Calculated properties

Within r2SCAN+rVV10, Rb2Tm2NpSe6 [C2/m] is found to have a heat of formation of -1.92 eV/atom. InY<sub>2</sub>Zn<sub>16</sub> [R3m] was studied in DFT (r2SCAN), where its heat of formation equals -0.27 eV/atom. AuCu<sub>4</sub>Nd [F-43m] was studied in DFT (r2SCAN), where its heat of formation equals -0.30 eV/atom. Within DFT (r2SCAN), Na<sub>2</sub>O<sub>6</sub>PbSr<sub>3</sub> [C2/m] is found to have a heat of formation of -2.18 eV/atom. Within r2SCAN+rVV10, CsGdMgS<sub>3</sub> [Cmcm] is found to have a heat of formation of -1.95 eV/atom. Ag<sub>8</sub>BaZn<sub>4</sub> [I4/mmm] was studied in DFT (r2SCAN), where its heat of formation equals -0.10 eV/atom. Within r2SCAN+rVV10, Al1 Nd3 S6 [Cmc2$_{1}$] is found to have a heat of formation of -2.14 eV/atom. Within DFT (r2SCAN), VCrRuGe [F-43m] is found to have a heat of formation of -0.26 eV/atom. BaBi<sub>2</sub>SSc<sub>2</sub> [P4/mmm] was studied in r2SCAN+rVV10, where its heat of formation equals -1.38 eV/atom. Within DFT (r2SCAN), SrZnInGa2 [Imm2] is found to have a heat of formation of -0.43 eV/atom. VPt12Ga3 [P4/mmm] was studied in DFT (r2SCAN), where its heat of formation equals -0.49 eV/atom. Within DFT (r2SCAN), Cr2IrC [R3m] is found to have a heat of formation of -0.07 eV/atom. Within DFT (r2SCAN), CuEuS<sub>3</sub>Sm [Pnma] is found to have a heat of formation of -1.92 eV/atom. Within DFT (r2SCAN), MgCu14Ga [Amm2] is found to have a heat of formation of -0.01 eV/atom. Within r2SCAN+U, Cs<sub>3</sub>F<sub>7</sub>Mn [P4/mbm] is found to have a heat of formation of -2.94 eV/atom. As<sub>3</sub>O<sub>8</sub>Tl [P-3] was studied in DFT (r2SCAN), where its heat of formation equals -1.22 eV/atom.